DFT results

O(2×2)/Ru(0001) surface with hcp-site O at 1/4 ML coverage, C atom (in C8H13Pt; bonded to H, 2 C and Pt; one of 4 alike) of the adsorbed product of the step Pt(MeCp)Me3 → Pt(MeCp)Me2* + Me*, adsorbed at an areal density of 0.99/nm² by PBEsol ΔSCF on r²SCAN+rVV10 geometries (remark: not checked against measurements; the product may have lower forms) → core-level C 1s binding-energy shift (relative to C bonded to H, 2 C and Pt in gaseous Pt(MeCp)Me3, 1.43, 1.43 and 2.33 Å from its heavy neighbours, after adding the adsorbate-free surface's work function) -0.28 eV
reaction 2 MoOF4(g) + 3 HCHO(g) → Mo(s) + MoO2F2(g) + 3 CO(g) + 6 HF(g) by ωB97M(2) with measured sublimation enthalpies (remark: the same calculation in ωB97M-V missed its lab check) → ΔH_298K for the reaction 0.64 eV
gaseous Ni(OAc), name: (acetato)nickel by B2GP-PLYP-D3(BJ)//ωB97X-D3(BJ) (remark: not checked against measurements; the double hybrid and the other functionals disagree; an electronic state is unsure) → vertical EA -0.13 eV
amorphous multicomponent oxide with In, Ga and Zn cations in a mole ratio of 2:3:1, O atom (bonded to 2 In and 2 Ga; to 1 In, 1 Ga and 1 Zn without the defect; 2.94 Å from the defect) at an O vacancy holding one H (charge -1; as H on metal; the missing O was bonded to 2 In, 1 Ga and 1 Zn; nearest metals In at 1.5 Å, In at 1.8 Å, In at 2.6 Å, In at 2.8 Å and Ga at 3.4 Å) by LAK on r²SCAN geometries (remark: such values missed their lab check; a learned potential made the glass; metals trap two of the electrons, and in HSE06 such forms are almost never as stable as charge +1) → C_Q(¹⁷O) 3.43 MHz
polar orthorhombic (Pca21) Hf0.5Zr0.5O2 with Ca on 6.25% of the cation sites and Nb on 12.5% of the cation sites, stress-free, one quasi-random Hf13Zr13Nb4Ca2O64 cell, uniform polarization reversal through the tetragonal structure by LDA (remark: the same calculation in r2SCAN+rVV10 missed its lab check; the tetragonal structure is no minimum here, so the path may pass by others; real films switch at far lower fields) → intrinsic coercive field for forward switching, from the steepest slope of the energy path 9.8 MV/cm, intrinsic coercive field from max. dE/dP along the path, backward switching 14.0 MV/cm
cyclo[C(CH2CH3)(SiI3)CHCHCHCH]* to cyclo[C(CH2CH3)(SiI2)CHCHCHCH]* + I* over Ni-terminated δ-Ni2Si(100) (axes b < a < c) by optB88-vdW//rev-vdW-DF2 (remark: not checked against measurements) → reaction energy at infinite separation of the adsorbed species -2.49 eV
threefold-coordinated Si atom (O_3≡Si•) near the interface of SiO2 on Si(001) (model 4), within non-crystalline SiO2, 3.8 Å from interface no. 1 by HSE06 (remark: one site in one model; one charge is only metastable; this method missed its lab check) → ε(+1/0) − E_VBM, Si 1.26 eV, trap depth below the Si conduction band, +1/0 transition -0.13 eV, thermodynamic transition level ε(+1/0) relative to the valence band maximum of amorphous SiO2 4.74 eV, energy from the +1/0 transition level up to the amorphous SiO2 CBM 2.73 eV, ε(0/-1) − E_VBM, Si 2.09 eV, trap depth below the Si conduction band, 0/-1 transition -0.96 eV
gaseous Sn(OMe)3, name: trimethoxotin by binary-encounter-Bethe (BEB) theory on Hartree-Fock orbitals with an ωB97M-V threshold (remark: not checked against measurements) → σ_max (total electron-impact ionization) 16.1 Å², peak position of the electron-impact ionization cross section 82 eV
decomposition of surface-bound CHCHC to surface-bound CHC and CH on silicon-terminated Mo3Si(110) by r²SCAN+rVV10//rev-vdW-DF2 (remark: the same calculation in rev-vdW-DF2 missed its lab check) → transition-state energy relative to the adsorbed reactant 1.84 eV
aqueous oxidation of the Si-Sb bond of SiH2(OH)-SbH2 (a cluster model of antimony-doped silicon) by HO2⁻, explicit solvation by 3 extra waters, 1 molar etchant, oxidation in more than one elementary step by ωB97M-V/C-PCM//B3LYP-D4 (remark: this method missed its lab check) → G(reactant complex) − G(separated reactants) at 25 °C -16.0 kJ mol⁻¹, ΔG‡(TS1) vs. separated reactants (Si–O formation, 25 °C) 16.8 kJ mol⁻¹, G_rel of the intermediate (adduct, 25 °C, separated reactants as reference) -27.4 kJ mol⁻¹, ΔG(isolated reactants → TS2) at 25 °C (Sb-O forms while Si-Sb and O-O break in TS2) 1.4 kJ mol⁻¹, relative Gibbs energy of the post-reaction complex (25 °C, separated reactants as zero) -417.3 kJ mol⁻¹
C2H2* → CHC* + H* on Rh(111) already carrying 4.0 × 10¹⁴ CH3C/cm², lateral cell area: 1.01 nm² by harmonic transition-state theory on RPBE//rev-vdW-DF2 (remark: any barrier to entering the layer is left out) → log₁₀ of the reaction probability per gas-surface collision at 300 °C, without blocking by the layer 0.0
Au (gold) (space group Fm-3m), (111) CTB, ε∥ = +2% (biaxial, in-plane, tension positive) by r2SCAN (remark: not checked against measurements) → planar fault energy 34.4 mJ/m²